Formula	Space group	Case	Method	Remark	²⁹Si Fermi contact term [MHz]	A_dip(²⁹Si) (A∥ = A_iso + 2A_dip) [MHz]
3C-SiC	F-43m	Fe on Si's site, 3C polytype, charge +2, spin 1, about Td symmetry, nucleus: Si with 4 C at 1.87 to 1.92 Å, 3.11 Å from the atom with the most spin, mean of 12 alike	HSE06	may be spin-contaminated; the isotropic part lacks core polarization	-14.1	-1.20
β-Si3N4	-	substitutional silver impurity at the silicon site, charge 0, spin 3/2, about Cs symmetry, nucleus: Si with 4 N at 1.72 to 1.73 Å, 1.73 Å from the atom with the most spin, the lower in axial coupling's size of 2 such	HSE06	the isotropic part lacks core polarization	7.50	-0.43
diamond cubic Si	Fd-3m	Ga on Si's site next to interstitial Ni, charge 0, spin 1/2, about Cs symmetry, nucleus: Si with 1 Ni at 2.31 Å and 4 Si at 2.35 to 2.46 Å, 2.31 Å from the atom with the most spin	r2SCAN on HSE06 geometries	the isotropic part lacks core polarization	-16.1	-9.41
low quartz (SiO2)	-	complex formed by a substitutional magnesium impurity at the silicon site and an interstitial potassium atom, charge 0, spin 1/2, about C1 symmetry, nucleus: Si with 4 O at 1.60 to 1.63 Å, 1.63 Å from the atom with the most spin	DD-PBE0 on HSE06 geometries	HSE06, which gave the structure, may spread the hole too far; the isotropic part lacks core polarization	29.7	-1.01
zincblende Si0.5Ge0.5	-	complex formed by a substitutional gallium impurity at the silicon site and a substitutional gallium impurity at the silicon site, an ordered alloy, charge -1, spin 1/2, about C2v symmetry, nucleus: Si with 4 Ge at 2.39 to 2.41 Å, 6.1 Å from the atom with the most spin, mean of 4 alike	r2SCAN on HSE06 geometries	the cell is far too small for this state; the isotropic part lacks core polarization	-2.56	-1.50
zircon-type ZrSiO4	-	complex formed by a substitutional nitrogen impurity at the oxygen site and a substitutional nitrogen impurity at the oxygen site, charge -1, spin 1/2, about C1 symmetry, nucleus: Si with 3 O at 1.62 to 1.63 Å and 1 N at 1.71 Å, 1.71 Å from the atom with the most spin	PBEsol on HSE06 geometries	this charge is never the stable one; the isotropic part lacks core polarization	24.5	1.02
Si2N2O	Cmc21, orthorhombic	substitutional chromium impurity at the silicon site, charge 0, spin 1, about C1 symmetry, nucleus: Si with 1 O at 1.62 Å and 3 N at 1.71 to 1.73 Å, 3.0 Å from the atom with the most spin	HSE06	the isotropic part lacks core polarization	-9.11	-1.07
diamond (C)	-	complex formed by a substitutional silicon dopant and a carbon vacancy, charge -1, spin 1/2, about C2h symmetry, nucleus: Si with 6 C at 1.95 to 1.98 Å, part of the defect, 1.98 Å from the atom with the most spin	PBEsol on HSE06 geometries	the isotropic part lacks core polarization	34.1	-0.92